First-principles data

MS-PBEl run on tetragonal Au2CuPSe4 (I-4) finished: formation energy = 0.1 eV/atom
r²SCAN run on MgY2ZrN4 (I-42m) finished: formation energy = -1.5 eV/atom
HSE run on rhombohedral InGa5BAs7 (R3m) finished: formation energy = -0.3 eV/atom
GGA-PBEsol run on monoclinic V2TaCrNb2C6 (C2) (remark: not the ground state) finished: formation energy = -0.4 eV/atom